crystal & symmetry & system & functional & result \\
\hline
Sc$_{3}$InS$_{6}$ & R3 & - & DFT-r2SCAN & lattice thermal conductivity κ$_{a}$ at room temperature from r2SCAN BTE calculations 2.75 W m-1 K-1; lattice thermal conductivity along the b axis at room temperature (BTE, r2SCAN) 2.75 W m-1 K-1; κ$_{L}$ along c at room temperature (r2SCAN-BTE) 3.14 W m-1 K-1; MFP below which phonons contribute 50% of κ$_{lat}$ at room temperature (r²SCAN, BTE) 47.9 nm; lattice contribution to the thermal conductivity at room temperature (directional average, single isotope per element, r2SCAN + BTE) 2.88 W m-1 K-1; Γ$_{4ph}$/Γ$_{total}$ of heat-carrying phonons at room temperature (r2SCAN, BTE) 6.0 % \\
CaAl2O4 & P21 & wavelength: 193, thickness: 2000, diameter: 80, bias: 5, gap: HSE06, bands: semilocal & a photodiode's simulation (drift-diffusion, with HSE06's gap and AMSET on r2SCAN's bands) & photodetector bandwidth 0.17 GHz; quantum efficiency at a wavelength of 193 nm 67 %; efficiency-bandwidth product 0.11 GHz; saturation photocurrent density 62.6 A/cm² \\